{"compound": "amorphous mixed oxide of indium, gallium and zinc in the atomic proportions 2:1:3", "system": "O atom (bonded to 2 In and 2 Zn; 3.86 Å from the defect) at two interstitial H from a split H2 (charge 0; as one H on metal and a hydroxyl; the metals nearest to either H are Zn at 1.7 Å, Zn at 1.8 Å, Zn at 2.2 Å, In at 2.6 Å and In at 2.8 Å)", "method": "HSE06 on r²SCAN geometries", "remark": "such values missed their lab check; a learned potential made the glass", "quadrupole coupling C_Q of ¹⁷O [MHz]": -2.26}
{"compound": "amorphous Ga-Zn oxide (Ga:Zn = 5:1)", "system": "O atom (bonded to 3 Ga; 3.08 Å from the defect) at interstitial H (charge +1; as a hydroxyl; nearest metals Ga at 2.4 Å, Ga at 2.4 Å, Ga at 2.8 Å, Zn at 2.9 Å and Ga at 3.0 Å)", "method": "HSE06 on r²SCAN geometries", "remark": "such values missed their lab check; a learned potential made the glass", "quadrupole coupling C_Q of ¹⁷O [MHz]": 5.92}